1. (101) PdNi4 surface (I4/mmm, tetragonal), t_film = 10.1 Å: HSE06 hybrid DFT (remark: doubtful: it includes the strain energy of another functional's geometry) surface energy 1.3 J/m2
2. BaV2P4O14 (P-1, triclinic), point defect Cl(O) (site 5 of 7), 1 of 28 replaced: HSE06 hybrid DFT (remark: doubtful) calculated widest gap near the Fermi level 1.308 eV
3. MgB4 (Pnma, orthorhombic), point defect Cd(B) (4-fold site), 1 of 32 replaced: DFT (PBEsol) substitution energy 5.3 eV
4. Ta4Co3Ir3Al6 (Fmm2, orthorhombic): DFT (PBEsol) mean distance from Ir to its 12 nearest neighbours 2.729 Å
5. In2AlAs3 (P6_3mc, hexagonal), point defect As(In) (q = 0) (site 2 of 2), 36-atom simulation cell: DD-RSH-CAM calculated widest gap near the Fermi level 0.696 eV, calculated gap between filled and empty levels 0.696 eV
6. TiTaSn4 (I4/mcm, tetragonal), point defect Sn(i) (q = 0), 24-atom simulation cell: MGGAC density of states within about 0.4 eV of the Fermi level 0.475 states/eV per atom
7. LaCo2 (P6/mmm), (11-20) surface, 9.7 Å film: AM05 (remark: doubtful: it includes the strain energy of another functional's geometry) surface energy 1.8 J/m2
8. CuGaSe2 (I-42m): HSE06 hybrid DFT calculated band gap 2.4 eV [observed: CuGaSe2 (chalcopyrite, I-42d): band gap 1.68 eV (300 K)]
9. Ca8Bi5S (I-4, tetragonal): LAK density of states within about 0.4 eV of the Fermi level 0.395 states/eV per atom
10. MgZr5In6 (P-1, triclinic), point defect Sc(Zr) (next to 8 In, 1 Mg and 3 Zr), 1 of 10 replaced: r2SCAN+SOC (remark: doubtful: it includes the strain energy of another functional's geometry) substitution energy -0.2 eV
11. TiWO5 (Pmm2, orthorhombic): r2SCAN meta-GGA formation energy -2.6 eV/atom
12. MoRh4Pt4 (I4/mmm): DFT (PBEsol) elastic constant C33 435.6 GPa, elastic constant C44 182.1 GPa, Poisson's ratio (Hill average) 0.286, longitudinal speed of sound in a polycrystal 5.449 km/s, transverse speed of sound in a polycrystal 2.981 km/s, elastic Debye temperature 407.9 K
13. (11-20) SrMgGa4 surface (P-6m2, hexagonal), t_film = 4.4 Å: HSE06 hybrid DFT calculated band gap 0.0 eV
14. (101) PtSi surface (I4/mcm, tetragonal), t_film = 8.0 Å: r2SCAN meta-GGA density of states within about 0.2 eV of the Fermi level 0.444 states/eV per atom
15. (001) CoNiSi surface (Pnma, orthorhombic), t_film = 3.5 Å: HISS (remark: doubtful: it includes the strain energy of another functional's geometry) surface energy 1.1 J/m2
16. Pb2SBr2 (Cmcm, orthorhombic), sheet, 1L nanosheet: DFT-LDA electron affinity 3.5 eV
17. (100) LaScRhSi2 surface (I-4m2, tetragonal), t_film = 4.2 Å: DFT (PBEsol) work function 2.8 eV
18. Mg2SiO4 (Cmc2_1, orthorhombic), point defect Ti(Si), 1 of 10 replaced: HSE06 hybrid DFT lattice constant a 2.774 Å, lattice constant b 9.416 Å, lattice constant c 9.400 Å, mean distance from the doped site to its 6 nearest neighbours 1.951 Å, change in volume per atom 1.482 %
19. Ca6NiAs2 (P-62m), (10-10) surface, 6.8 Å film: r2SCAN meta-GGA mean distance to the nearest neighbour 2.902 Å, distance between the film's outermost nuclei 5.786 Å, shortest distance between two atoms 2.850 Å
20. La2YAg6Al6 (Fmmm, orthorhombic): r2SCAN+D3(BJ)-ATM (remark: doubtful: it includes the strain energy of another functional's geometry) energy of mixing from YAg2Al2 and LaAg2Al2 in the I4/mmm structure 0.773 meV/atom
21. Pb2CdTe3 (P-3m1), neutral Cd vacancy, 24-atom cell, from the pure elements: r2SCAN meta-GGA formation energy 1.9 eV
22. (001) ScTiIr surface (Pnma, orthorhombic), t_film = 7.7 Å: r2SCAN meta-GGA density of states within about 0.2 eV of the Fermi level 1.035 states/eV per atom
23. TiMo6Co (C2/m, monoclinic), point defect Va(Mo) (q = 0) (next to 1 Co, 10 Mo and 3 Ti), relative to the pure elements, supercell of 24 atoms: r2SCAN meta-GGA formation energy 3.4 eV
24. Hf2IrAl3 (P6_3/mmc, hexagonal), point defect Pt(Ir), 1 of 6 replaced: GAM density of states within about 0.4 eV of the Fermi level 0.797 states/eV per atom